{"compound": "solid Os(C7H8)(C6H8) (C7H8 has SMILES Cc1ccccc1, C6H8 has SMILES C1=CCCC=C1)", "system": "hypothetical molecular crystal, P-1, primitive cell containing 2 f.u., structure prototype: the Ru analog", "method": "rev-vdW-DF2", "⟨Os–C⟩ [angstrom]": 2.212, "shortest intermolecular hydrogen–hydrogen contact distance [angstrom]": 2.11, "shortest non-bonded C...H distance between molecules [angstrom]": 2.71, "shortest intermolecular carbon–carbon contact distance [angstrom]": 3.45}
{"compound": "solid Os3(C5HF6N2)(CO)10H (C5HF6N2 has SMILES FC(F)(F)c1cc(C(F)(F)F)[n-]n1)", "system": "P21/c phase, molecular solid, 4 formula units in each primitive cell", "method": "rev-vdW-DF2", "⟨Os–C⟩ [angstrom]": 1.925, "⟨Os–N⟩ [angstrom]": 2.145, "mean Os-Os bond length [Å]": 2.906, "mean bridged Os-Os distance [Å]": 2.928, "shortest non-bonded O...C distance between molecules [angstrom]": 2.99, "shortest non-bonded F...C distance between molecules [angstrom]": 3.01}